Simulation summary

PET-OMat-S (machine-learned potential) gives Pt(Ag) (site 2 of 3) in Ag5Cu4 (No. 12) (substituted fraction x = 1/20) a substitutional energy of -0.43 eV.
HSE12s gives a Pd2AsTe(100) slab (No. 14) (t_film = 8.1 Å) a work function φ of 4.91 eV.
PBEsol predicts that AlGeO3 (No. 162) has a calculated band gap Eg of 3.28 eV.
N12 gives the (11-20) surface of Ti3AgTe6 (R-3) (9.8 Å film) a N(E) within ~0.2 eV of EF of 0.567 states/eV per atom.
PBEsol gives SrBi2TiO6 (No. 146) a second-order elastic constant C13 of 49.40 GPa, a second-order elastic constant C33 of 89.42 GPa, a second-order elastic constant C44 of 28.64 GPa and a Poisson's ratio (Hill) of 0.379.
optB88-vdW gives a two-dimensional (2D) nanosheet of Hf2TiTe6 (No. 12) (2 monolayers) a N(E) within ~0.2 eV of EF of 0.317 states/eV per atom.
r2SCAN gives a Mg3SSe2(100) slab (No. 71) (t_film = 3.8 Å) a surface energy σ of 0.62 J m⁻².
PBEsol predicts that a Cs4RuO4(100) slab (No. 87) (t_film = 12.8 Å) (remark: not the ground state) has a conduction band minimum below the vacuum level of 1.16 eV.
PBEsol gives TiNb3Mo4 (No. 47) a bulk modulus K of 220 GPa.
PET-OMat-S (machine-learned potential) predicts that Y3ScSi6Ge6 (No. 8) has an ω_max(Γ) of the simulation cell of 396.5 cm⁻¹ and an energy relative to the composition-weighted average of Y2Si3Ge3 and Sc2Si3Ge3 in their C2/m forms of 4.347 meV/atom.
PBEsol+SOC predicts that the (001) surface of K2UO4 (I4/mmm) (6.6 Å film) has a calculated direct gap Eg,dir of 1.699 eV.
HSE06 predicts that a Mg6Pd2Zn(11-20) slab (No. 164) (t_film = 9.2 Å) has a work function φ of 3.89 eV.